First-principles data

Task: estimate the HSE06 hybrid DFT result for Ca on Dy's site in Dy2O3 (Ia-3) (on the 8a site with 6 O neighbours at a mean 2.28 Å) (remark: a charge may not be stable; a lower state may be missing; the carriers may be the host's own; the host's gap may be too narrow; not checked against measurements; 4f levels left out).
Answer: (2+/+) charge transition level above the VBM 0.14 eV and (2+/+) charge transition level below the CBM 5.34 eV

Task: estimate the HSE06 hybrid DFT result for interstitial platinum (Pt_i) in Si (charge +1, spin 1/2, about C2h symmetry, nucleus: Si with 4 Si at 2.34 to 2.36 Å, 2.34 Å from the atom with the most spin, mean of 2 alike) (remark: probably depends on the cell's size; the isotropic part lacks core polarization).
Answer: isotropic ²⁹Si hyperfine parameter A_iso 4.62 MHz and ²⁹Si dipolar hyperfine coupling T (A∥ = a_iso + 2T) -0.96 MHz

Task: estimate the HSE06 on r²SCAN geometries result for an O atom (bonded to 4 In at 2.15 to 2.27 Å) in amorphous In-Zn oxide (In:Zn = 1:1) (defect-free, quenched sample 1) (remark: such values missed their lab check; a learned potential made the glass).
Answer: ¹⁷O NMR quadrupolar coupling parameter C_Q -1.61 MHz

Task: estimate the harmonic transition-state theory on r²SCAN+rVV10//rev-vdW-DF2 result for the reaction Co(CH3C(O)CHC(CH2)O)(acac)* → Co(acac)* + CH3C(O)CHC(CH2)O* on Al/Co-terminated CoAl(110) (acac: acetylacetonate) (remark: the same calculation in rev-vdW-DF2 missed its lab check on barriers; the program warned about an electronic state; the energy of spin polarization is rev-vdW-DF2's; may be too high, as its change with spin is borrowed; the barrier may be far too high, as the path may not begin at the reactant's lowest pose; DFT didn't follow the whole path; the slab's lower magnetic state isn't used).
Answer: log10 of the rate constant of the forward reaction in s⁻¹ at 200 °C 1.8, log10 of the rate constant of the forward reaction in s⁻¹ at 300 °C 3.9 and log10 of the rate constant of the forward reaction in s⁻¹ at 400 °C 5.3

Task: estimate the r²SCAN+rVV10 result for the reaction [C4H12NSi]* + Ru(acac)2(CO)2 → [C4H12NSi]Ru(acac)2(CO)* + CO (Ru(acac)2(CO)2 = bis(acetylacetonato)dicarbonylruthenium) at a full inhibitor layer of bis(dimethylamino)dimethylsilane (bound by SiMe2(NMe2)2 + H* → SiC4H12N* + C2H7N; 0.7 per nm²) on methylated amorphous SiO2 (a model of SiOCH), with 2.8 Si-CH3 and 1.4 OH per nm² (1.45 nm² cell) (remark: one patch of a glass that a learned potential made; the slab may have a lower form).
Answer: net Bader charge of the reacting N atom at the TS -1.40 e, net Bader charge of the reacting Ru atom at the TS 1.35 e and net Bader charge of the reacting C atom at the TS 1.15 e

Task: estimate the DFT (PBEsol) result for random vacancies on the Si sublattice of Si2Ta (No. 180) (5.8 per 100 lattice sites, or 9% of the Si sites).
Answer: volumetric mass density 9.06 g/cm³ and volume change relative to the perfect crystal with the same number of lattice sites (uncertainty at least 0.5 percentage points) -1.0 %

Task: estimate the r²SCAN+rVV10 result for one Sn atom on free-standing monolayer 1H-MoS2 with a 21.8° tilt boundary of pentagons and heptagons, with Mo-Mo bonds (at the transition state for passing through).
Answer: normal distance to the central plane of the 2D layer 0.00 angstrom, Bader charge of Sn 0.72 e, μ_Sn (Hirshfeld) 0.02 Bohr magnetons, total magnetization 0 Bohr magnetons, nearest-neighbour Sn–S distance 2.51 angstrom and nearest-neighbour Sn–Mo distance 2.52 angstrom

Q: What does rev-vdW-DF2 give for Ta(NH)I4 on N-terminated ε-TaN(10-11) (remark: this method missed its lab check)?
A: The ΔE_f [Ta(s), HI(g), NH3(g), H2(g) reference] is -8.98 eV.